| Crystal | Case | Functional | Remark | Result |
|---|---|---|---|---|
| formation of the H2O⁺/Mo(CO)5⁻ ion pair in electron collisions with free Mo(CO)5(OH2) molecules | - | r2SCAN-D4//ωB97X-D3(BJ) | not checked against measurements | 0 K thermochemical limit for the reaction 11.03 eV |
| reaction Mo(CH3C(CH2)(CH3)N)((CH3)3CN)* → Mo((CH3)3CN)* + CH3C(CH2)(CH3)N* on Si-terminated Mo3Si(110) | - | RPBE//rev-vdW-DF2 | this method puts whole depositions too far uphill | reaction energy for separately adsorbed reactants and products 0.24 eV |
| NH2/OH/NH-terminated amorphous Si2N2O (1.7, 3.4 and 3.4 groups/nm², respectively) | reaction N-H* + B2H6 → N-B2H5* + H2, 1.18 nm² surface unit cell | optB88-vdW//r2SCAN+rVV10 | r2SCAN+rVV10 missed its lab check on barriers; a lower path may exist; its edge-sharing tetrahedra may be unusually reactive; one patch of a glass that a learned potential made; other bonds change too; the slab has a lower form | reaction barrier from the adsorbed state 1.34 eV; apparent activation energy relative to the separated reactants 0.89 eV; largest barrier from a minimum on the path itself 1.43 eV |
| CH3Br(a) → CH3(a) + Br(a) on the Si-terminated (10-12) face of TaSi2 | - | RPBE//rev-vdW-DF2 | - | Ea,app (from the gas-phase reactant) 1.22 eV |
| CH3CHCH3* dissociation to CH3CCH3* + H* on the TiN(100) surface exposing both N and Ti | - | r2SCAN+rVV10//rev-vdW-DF2 | the same calculation in rev-vdW-DF2 missed its lab check | barrier height from the adsorbed reactant to the transition state 1.87 eV |
| wurtzite Al0.75Sc0.25N with 2.08% Be on the cation sublattice and 2.08% O on the anion sublattice | fully relaxed, single Al35Sc12BeN47O SQS | HSE06 hybrid DFT | - | static k value perpendicular to the c-axis at fixed strain 8.83; εzz (static, z ∥ c) at constant strain 11.89 |
| CH3NH2* → CH2NH2* + H* step on the Si-terminated RhSi(011) slab (MnP prototype, axes b < a < c) | - | harmonic transition-state theory on r2SCAN+rVV10//rev-vdW-DF2 | the same calculation in rev-vdW-DF2 missed its lab check on barriers | log10 of the forward rate constant in s⁻¹ at 200 °C -3.0; log10 of the forward rate constant in s⁻¹ at 300 °C -0.4; log10 of the forward rate constant in s⁻¹ at 400 °C 1.5; base-10 logarithm of the per-site reverse rate constant in s⁻¹ at 300 °C and unit coverages 4.2; reactive sticking coefficient at 300 °C (log10) -3.6 |
| gas-phase reaction Ru(dmbd)(CO)2 + Si(OH)(NH2)3 → RuH(OSi(NH2)3)(dmbd)(CO)2 | second reactant: a molecular model of a silanol on nitride; surface modeled: silicon nitride; dmbd: 2,3-dimethylbutadiene | PBE0-D3(BJ)//ωB97X-D3(BJ) | not checked against measurements; the new group bends back onto the metal, which a surface may not allow; the path may end in a higher isomer of the product | enthalpy change from reactants to products at 298 K -16.9 kJ mol⁻¹ |